Calculated properties

| Crystal | Symmetry | System | Method | Remark | Result |
|---|---|---|---|---|---|
| Pt$_{6}$CoCr | P4mm | +2% equibiaxial strain in (001) | GGA-PBEsol | - | atomic volume 14 Å3/atom |
| PbBi2O6 | P-31m | - | r2SCAN+rVV10 | doubtful: it includes the strain energy of another functional's geometry | formation enthalpy -1.1 eV atom⁻¹ |
| Ti$_{3}$C$_{2}$N | Immm | - | GGA-PBEsol | - | theoretical band gap E$_{g}$ 0.0 eV |
| Ti$_{4}$CaSrO$_{8}$ | Amm2 | - | r2SCAN+D3(BJ) | - | theoretical band gap E$_{g}$ 0.0 eV |
| Al$_{5}$Co$_{4}$Ta | P4/mmm | - | LDA | - | theoretical band gap E$_{g}$ 0.0 eV |
| AlZn$_{2}$CuTe$_{4}$ | Ama2 | - | r²SCAN | - | hole effective mass (harmonic mean over directions) 0.270 m₀; energy per atom referenced to the I$\bar{4}$2m atomic arrangement 13.91 meV per atom |
| VBa$_{2}$O$_{4}$ | I4/mmm | - | PET-OMat-S (machine-learned potential) | without LO-TO splitting | highest phonon wavenumber at q = 0 (without LO–TO splitting) 549 cm⁻¹ |
| V2Ru | I4/mmm | - | LDA | - | elastic constant C$_{13}$ 169.8 GPa; elastic constant C$_{33}$ 479.7 GPa; elastic constant C$_{44}$ 109.1 GPa; Poisson's ratio (Hill) 0.312; v$_{L}$ (polycrystal) 6.998 km s⁻¹; transverse sound velocity v$_{t}$ of the polycrystalline aggregate 3.658 km s⁻¹ |